{"compound": "an O vacancy near the interface of amorphous Al2O3 on bixbyite In2O3(001)", "system": "2.5 Å into the bixbyite In2O3 from interface 2, total charge +1, reaction: H in the O vacancy → the vacancy + H on a nearby anion", "method": "HISS + transition-state theory with a kT/h prefactor", "remark": "one path at one site in one model; not checked against measurements", "log10 of the forward rate constant (s⁻¹) from the ZPE-corrected barrier at 125 °C": -12.7, "log10 of the forward rate constant (s⁻¹) from the ZPE-corrected barrier at 400 °C": -2.0}